Computed values

- Sr<sub>2</sub>Pt<sub>3</sub>InGe<sub>4</sub> in P-4m2: DFT (r2SCAN) minimum platinum–germanium bond distance d<sub>min</sub> 2.49 angstrom, minimum indium–germanium bond distance d<sub>min</sub> 2.71 angstrom, minimum strontium–germanium bond distance d<sub>min</sub> 3.32 angstrom
- TiVSe4 in C2/m: r2SCAN+rVV10 minimum vanadium–selenium bond distance d<sub>min</sub> 2.51 angstrom, minimum titanium–selenium bond distance d<sub>min</sub> 2.53 angstrom
- Ba<sub>3</sub>SrTe<sub>2</sub>O<sub>9</sub> in P-3m1: DFT (r2SCAN) minimum tellurium–oxygen bond distance d<sub>min</sub> 1.94 angstrom, minimum strontium–oxygen bond distance d<sub>min</sub> 2.38 angstrom, minimum barium–oxygen bond distance d<sub>min</sub> 2.97 angstrom
- Ca<sub>3</sub>Pd<sub>9</sub>B<sub>2</sub>Bi in P-3m1: DFT (r2SCAN) minimum palladium–boron bond distance d<sub>min</sub> 2.05 angstrom, minimum palladium–bismuth bond distance d<sub>min</sub> 2.75 angstrom, minimum calcium–palladium bond distance d<sub>min</sub> 2.93 angstrom